First-principles data

Measurements on In2O3 (Ia-3) find an ionisation energy of 8.15 eV.
Q: What does DFT-PBE give for the (0001) surface of corundum-type In2O3 (space group R-3c) (7.4 Å film)?
A: The ionization potential is 6.59 eV.

Task: estimate the DFT (r2SCAN) result for the (11-20) surface of HfZrSe4 (space group R-3m) (4.9 Å film).
Answer: ionization potential 4.88 eV

Task: estimate the PBE0@PBE result for AlTaO4 (001) (space group C2/m) (18.6 Å film).
Answer: ionization potential 8.53 eV

Q: What does PBE+D3(BJ) give for a sheet of BiSbSe3 (space group R3m) (2 layers) (remark: doubtful)?
A: The ionization potential is 5.32 eV.

Q: What does DFT (r2SCAN) give for a thin film exposing the (001) face of SiO2 (about 9 Å thick, with Se for the outermost O)?
A: The ionization potential is 6.79 eV.

Task: estimate the DFT-PBE result for a neutral vacancy on the O sublattice (V_O) in a sheet of HfO2 (36-atom cell) (remark: doubtful).
Answer: ionization potential 4.65 eV

Q: What does DFT-PBE give for the (11-20) surface of ZnSnBi2 (space group R3m) (4.7 Å film)?
A: The ionization potential is 4.42 eV.

Q: What does DFT (LDA) give for PbSbAsO6 (11-20) (space group P312) (10.3 Å film)?
A: The ionization potential is 7.43 eV.